Calculated properties

With PBE0-D3(BJ), we obtain for the gas-phase reaction Cu(P(CH3)3)Cp → CuCp + P(CH3)3 (remark: not checked against measurements) a ΔrS at 298 K, 1 bar of 144 J/(mol K).
With HSE06 (relaxed in HSE06), we obtain for interstitial F in a non-crystalline In-Ga-Zn mixed oxide (In:Ga:Zn = 2:3:1 by moles of metal) (mean over sites) (remark: a learned potential made the glass; not checked against measurements; a lower hop is often missed; one hop doesn't show how mobile it is) a lowest barrier to a single site-to-site hop of F, q = -1 of 1.09 eV.
Calculations on an O atom (bonded to 3 In; 3.77 Å from the defect) at interstitial H (charge -1; as H on metal; nearest metals In at 1.8 Å, Zn at 2.2 Å, In at 2.8 Å, In at 3.2 Å and In at 3.2 Å) in amorphous In-Ga-Zn oxide (In:Ga:Zn = 10:1:1) with LAK on r2SCAN geometries (remark: such values missed their lab check; a learned potential made the glass; usually not the lowest form at this charge; includes a lasting rearrangement of the glass) yield a nuclear quadrupole coupling constant C_Q of ¹⁷O of 3.90 MHz.
With RPBE//r2SCAN+rVV10, we obtain for the reaction SiH3(NiPr2) → SiH3* + NiPr2* (dissociative adsorption) on Mo(110), with half a layer of O in threefold hollows (2×1) (1.12 nm² cell) (remark: not checked against measurements) an adsorption energy prior to reaction, negative for binding of 0.88 eV, an energy of reaction, from isolated reactants to product of 2.25 eV and a reaction energy for the lowest-energy site found, from separated reactants to product of 1.07 eV.
Calculations on the gas-phase protolysis Co(acac)2 + H2O2 → Co(acac)(OOH) + Hacac (Hacac: acetylacetone (enol), acac: acetylacetonate) with ωB97M-V//ωB97X-D3(BJ) (remark: this method missed its lab check on transition metals' reaction enthalpies) yield a ΔH_rxn at 298 K of 102.0 kJ/mol, a reaction free energy ΔG at 100 °C and 1 bar of 86.9 kJ/mol, a reaction free energy ΔG at 200 °C and 1 bar of 82.8 kJ/mol, a reaction free energy ΔG at 300 °C and 1 bar of 78.6 kJ/mol and a reaction free energy ΔG at 400 °C and 1 bar of 74.5 kJ/mol.
Calculations on the point defect Re(Si) in β-Si3N4 (charge +2, spin 1/2, about Cs symmetry, nucleus: N with 2 Si at 1.77 to 1.79 Å and 1 Re at 1.85 Å, 1.85 Å from the atom with the most spin) with r2SCAN on HSE06 geometries yield a ¹⁴N quadrupole coupling constant e²qQ/h of 0.83 MHz and a spin density integrated over the atom's Voronoi cell of 0.024 electrons.
Calculations on H2O(ads) → OH(ads) + H(ads) on Al-terminated D023-ZrAl3(110) with harmonic transition-state theory on optB88-vdW//rev-vdW-DF2 (remark: the same calculation in rev-vdW-DF2 missed its lab check on barriers) yield a log10 of the forward rate constant in s⁻¹ at 200 °C of 10.0, a log10 of the forward rate constant in s⁻¹ at 300 °C of 10.4, a log10 of the forward rate constant in s⁻¹ at 400 °C of 10.7, a log10(k_rev/s⁻¹) at 300 °C, per site at unit coverages of -2.1 and a log10 of the fraction of gas-phase collisions with the surface that lead to reaction at 300 °C of -0.3.
Calculations on F-43m SiGe containing 2.2×10²⁰ cm⁻³ of N_Ge defects (0.926% of Ge sites) (ordered alloy, periodic array of neutral dopants, at the undoped r2SCAN lattice, site symmetry 3m, no spin-orbit coupling) with r2SCAN (remark: not checked against measurements; one dopant per cell can't show mixed charge states) yield a number of itinerant carriers in the host bands per dopant of 0.00.
Calculations on a Sn atom (bonded to 4 N, and to 2 Cu of the surface) of intact adsorbed Sn(NMe2)4 on clean (111) surface of copper (coverage 0.67 per nm²) with r2SCAN ΔSCF on r2SCAN+rVV10 geometries (remark: its lab check passed, but had no case like this; partly dissociated, with a bond stretched by over 18%; its calibration, in a metal, may not carry over; at best metastable, as a reacted form is lower) yield a Sn 3d5/2 core-level binding energy relative to E_F (calibrated against one experimental peak) of 485.09 eV.
Calculations on cleavage fracture on (10-14) planes in SiC (P6_3mc) (4H polytype, cut between atomic planes 0.16 Å apart, with Si outermost on one side and C on the other) with r2SCAN yield an unrelaxed separation energy at an opening displacement of 0.15 Å of 0.279 J m⁻², an unrelaxed separation energy at an opening displacement of 0.3 Å of 0.982 J m⁻², an unrelaxed separation energy at an opening displacement of 0.45 Å of 1.939 J m⁻², an unrelaxed separation energy at an opening displacement of 0.6 Å of 3.023 J m⁻², an unrelaxed separation energy at an opening displacement of 0.68 Å of 3.619 J m⁻² and an unrelaxed separation energy at an opening displacement of 0.8 Å of 4.506 J m⁻².
With rev-vdW-DF2, we obtain for the reaction Al(iPr-amd)I* → Al(iPr-amd)* + I* on Al/Cu-terminated η2-CuAl(001) (axes b < c < a) (iPr-amd: N,N'-diisopropylacetamidinate) a d(Al–I) at the transition state for the bond being cleaved of 3.34 Å, a magnitude of the TS imaginary frequency with the slab atoms held fixed of 29 cm^-1, a net charge on the adsorbate at the saddle point (Bader partitioning) of -1.44 e and a ΔE_ZPE‡ for the forward reaction of -0.03 eV.
Calculations on aqueous-phase Ge-O bond scission by H3PO4 in the SiGe oxide model cluster Ge(OH)F2-OSiH3 (3 further explicit waters, etchant at 1 mol/L, associative path) with ωB97M-V/SMD//B3LYP-D4 (remark: this method missed its lab check) yield a ΔG for forming the fourth intermediate, an adduct, from the isolated reactants at 25 °C of 1.1 kJ/mol, a G(TS5, Ge–O cleavage) − G(separated reactants) at 25 °C of 15.1 kJ/mol and a free energy of the product complex with respect to the isolated reactants at 25 °C of 5.4 kJ/mol.
With PBE0-D3(BJ)//ωB97X-D3(BJ), we obtain for the reactant complex of the gas-phase abstraction Sc(MeCp)3 + OH → Sc(cyclo[C(CH2)CHCHCHCH])(MeCp)2 + H2O (doublet) (remark: not checked against measurements) a H(298 K) − ΣH(free reactants, 298 K) of -233.7 kJ/mol.
With optB86b-vdW on r2SCAN geometries, we obtain for vacancy-mediated migration of Fe in Mo3Si (Pm-3n) (on Mo's site, paired with a vacancy of Mo) (remark: not checked against measurements) a solute–vacancy binding energy (positive = attractive) of 0.17 eV.
With PBE0-D3(BJ) on r2SCAN+rVV10 geometries, we obtain for the reaction Si-CH3 + HBr → Si-Br + CH4 of one molecule with one Si-CH3 bond in low-k organosilicate glass (SiCOH) with a 1:3 CH3:Si ratio (Si30C10O55H30 supercell) (at one 1.83 Å bond picked as typical, with the attacked Si bonded to 3 O and 1 C, and the leaving C to 3 H and 1 Si at angles of 110°, 110° and 112° to the bond) (remark: barely checked against measurements; the glass is a bond-switching model; probably about 0.2 eV too low, to judge by coupled cluster on molecules) a reaction barrier measured from the free molecule and the empty glass of 1.73 eV and an energy barrier relative to the most stable pre-reaction complex at the bond of 1.66 eV.
With optB88-vdW//rev-vdW-DF2, we obtain for *SiH2F → *SiHF + *H over Pt(111) (remark: not checked against measurements) a reaction energy relative to isolated adsorbed species, without coadsorbate interactions of -0.97 eV.
With r2SCAN+rVV10//rev-vdW-DF2, we obtain for adsorbed MoBr4 on tetragonal MoSi2(112) (Si termination, 19.4 Mo/nm² preadsorbed) (1.24 nm² cell) (remark: the same calculation in rev-vdW-DF2 missed its lab check on clean surfaces; a bond is so stretched that an adsorbate may be little more than its pieces; an adsorbed state may be short-lived; it may split as it lands) an energy of adsorption (negative = exothermic) of -8.42 eV.
Calculations on I trapped at a vacancy in Al (Fm-3m) (vacancies in equilibrium, under 1 bar each of HI and H2, if no compound forms) with RPBE on rescaled r2SCAN geometries (remark: not checked against measurements) yield a log10 of the equilibrium concentration of dissolved I in atoms per host atom at 100 °C of -48.0, a log10 of the equilibrium concentration of dissolved I in atoms per host atom at 400 °C of -28.8 and a log10 of the equilibrium concentration of dissolved I in atoms per host atom at 800 °C of -19.8.
With r2SCAN+rVV10//rev-vdW-DF2, we obtain for Si3H8 adsorbed on silicon-terminated CoSi2(111) with a precoverage of 4.0 cyclopentadienyl per nm² (1.49 nm² cell) (remark: the same calculation in rev-vdW-DF2 missed its lab check on clean surfaces; the layer has a lower arrangement that the search missed; the clean surface's cell may differ in width) an E_ads − E_ads(clean surface), positive if weaker of -0.19 eV.
Calculations on the point defect C(Al) in sapphire (Al2O3) (net spin 1 μB at charge -2 and 2 μB at charge -3) with HSE06 (remark: one charge is never the lowest (negative U); the spin is unsure; such barriers missed their lab check, and real ones can be far lower) yield a classical electron-capture energy barrier from the crossing of the configuration-coordinate curves, initial charge -2 of 0.02 eV and a Marcus barrier for electron capture in charge state -2 of 0.03 eV.
With DD-r2SCAN, we obtain for a nearest-neighbor Li(i)–Fe(Ga) pair in β-Ga2O3 (C2/m) (in its lowest form at each charge) (remark: not checked against measurements) a relaxation volume in charge state 0 of 9.7 Å3.
With r2SCAN, we obtain for Cr migration by the interstitial mechanism in RuSi (Pm-3m) a Bader charge on Cr at the saddle point of 0.03 e, a magnetic moment of Cr at the transition state of 0 μ_B, a V_rel (saddle point) of 22.9 Å3, a shortest Cr-Si interatomic distance at the saddle point of 2.06 Å and a shortest Cr-Ru interatomic distance at the saddle point of 2.10 Å.
With HSE06, we obtain for the point defect Mo(Al) in AlN (net spin 3 μB at charge 0 and 4 μB at charge -1, in a metastable form at charge 0) (remark: such values missed their lab check) a spectral width of the emission at T = 0 K (h⁺ capture, initial q = -1) of 0.49 eV.
Calculations on a surface O atom (bonded to 2 Hf, and to Al of the adsorbate; 0.2 Å below the adsorbate-free surface's top heavy atom) beside the adsorbed product of the step O-H* + AlMe2Cl → O-AlMeCl* + CH4 on HfO2(001) (monoclinic, hydroxylated, bridging OH at 7.6 nm⁻²) (coverage 0.95 per nm²) with r2SCAN on r2SCAN+rVV10 geometries (remark: the product may have lower forms) yield a Bader atomic charge q(O) in the electronic ground state of -1.41 e and a final-state partial charge on O from Bader analysis, including the charge of the core hole of -0.84 e.
With r2SCAN+rVV10, we obtain for the reaction Si-O + H2 → Si-H + H-O of one molecule with one Si-O bond in amorphous Si40O70 (SiOₓ, x = 1.75) (at one 1.61 Å bond picked as typical, with the attacked Si bonded to 4 O, and the leaving O to 2 Si at an angle of 123° to the bond) (remark: not checked against measurements; the glass is a bond-switching model) a reactant complex energy with respect to the isolated molecule and the empty glass of -0.09 eV.
Calculations on the gas-phase abstraction SiH(N(CH3)2)3 + NH2 → Si(N(CH3)2)3 + NH3 with transition-state theory with Eckart tunneling on ωB97M-V//ωB97X-D3(BJ) yield a log10 of the ratio of reaction rate to collision rate at 100 °C in the high-pressure limit of -5.4, a log10 of the ratio of reaction rate to collision rate at 200 °C in the high-pressure limit of -5.1, a log10 of the ratio of reaction rate to collision rate at 300 °C in the high-pressure limit of -4.8 and a log10 of the ratio of reaction rate to collision rate at 400 °C in the high-pressure limit of -4.6.
Calculations on the gas-phase dissociative ionization e⁻ + InMe2(iPr-amd) → InMe2 + iPr-amd⁺ (rearranged) + 2 e⁻ (iPr-amd: N,N'-diisopropylacetamidinato) with B2GP-PLYP-D3(BJ)//ωB97X-D3(BJ) (remark: not checked against measurements) yield a minimum energy thermochemically required for the reaction at 0 K of 9.31 eV.
With HSE06, we obtain for an N dangling bond (backed by two Si) with added H near the interface of Si3N4 on the polar faces of Al0.25Ga0.75N (5.3 Å into the amorphous Si3N4 from interface 1, the metal face, (0001), of Al0.25Ga0.75N against Si3N4) (remark: one site in one model; a lower structure may be missing; not checked against measurements) a passivation reaction energy E_r (products minus reactants) using H2 molecules as the reference, with the Fermi level halfway between the Al0.25Ga0.75N band edges of -2.06 eV.
With HSE06 on r2SCAN geometries, we obtain for an O atom (bonded to 2 In and 1 Ga; 3.08 Å from the defect) at an O vacancy holding two H (charge 0; as two H on metals; the missing O was bonded to 1 In, 1 Ga and 1 Zn; nearest metals Ga at 1.7 Å, Zn at 2.1 Å, In at 2.2 Å, Zn at 3.4 Å and Ga at 3.5 Å) in amorphous multicomponent oxide with In, Ga and Zn cations in a mole ratio of 2:1:2 (remark: such values missed their lab check; a learned potential made the glass) a nuclear quadrupole coupling constant C_Q of ¹⁷O of 4.57 MHz.
Calculations on arsenic diffusion along the Σ11 (113)[1-10] symmetric tilt grain boundary in face-centered cubic rhodium with r2SCAN (remark: this method missed its lab check) yield an activation energy for migration of the As–vacancy pair on Rh sites along [1-10] of 1.26 eV, an activation energy for migration of the As–vacancy pair on Rh sites along [33-2] of 1.54 eV, an As interstitial/interstitialcy migration energy, [1-10] direction of 2.02 eV and an As interstitial/interstitialcy migration energy, [33-2] direction of 2.12 eV.
Calculations on initially clean Si(100)-p(2×2) with buckled dimers after adsorption of 8.5 I atoms per nm² (1.18 nm² cell) with r2SCAN+rVV10 (remark: a rebuilt layer, which a real surface needn't reach; from a provisional projection) yield a pre-modification mean ICOHP of the Si-Si back bonds that survive, at surface Si that becomes bonded to 1 added I of -5.46 eV and a mean ICOHP per intact Si–Si back bond in the modified surface, surface Si carrying 1 added I of -5.30 eV.
Calculations on WOF adsorbed on Si-terminated tetragonal WSi2(112) precovered with 9.6 F per nm² (1.24 nm² cell) with r2SCAN+rVV10//rev-vdW-DF2 (remark: the same calculation in rev-vdW-DF2 missed its lab check on clean surfaces; the surface itself rearranges; the layer rearranges into a higher form than its reference, and a lower one may exist; may include a further rebuilding of the surface) yield an energy of adsorption (negative = exothermic) of -5.46 eV and an E_ads − E_ads(clean surface), positive if weaker of 0.66 eV.